First-principles data

AlH(CH<sub>3</sub>) on Al-terminated Al<sub>3</sub>Ti(110) with 8.6 Br atoms per nm² preadsorbed, slab cell with a surface area of 1.4 nm² / rev-vdW-DF2 (remark: the surface itself rearranges; the layer rearranges into a lower form than its reference; an adsorbed state may be short-lived; the layer has a lower arrangement that the search missed; may include a further rebuilding of the surface) / nearest-neighbour H_ads–Ti_surf distance: 1.99 angstrom / aluminum–carbon bond length in the adsorbate: 1.97 angstrom / carbon–hydrogen bond length in the adsorbate: 1.10 angstrom / aluminum–hydrogen bond length in the adsorbate: 1.89 angstrom